Calculated properties

Crystal; Symmetry; Method; Result; experiment
SrTiGeO5; P2_1/c, #14; r²SCAN+rVV10; ΔE_f -2.9 eV/atom; -
MgIn2Te4; R-3m; rev-vdW-DF2; calculated bandgap 0.1 eV; -
8H-silicon carbide; -; HSE06; calculated bandgap 2.6 eV; band gap 2.86 eV (8H, indirect, exciton gap)
EuPb; P4/mmm, #123; r2SCAN; "maximum local magnetic moment 6.96 μ_B; spontaneous magnetization 0.00 T; magnitude of the spin polarization at the Fermi level 0.00 %; lowest energy among non-FM spin configurations, referenced to FM -42 meV per magnetic atom"; -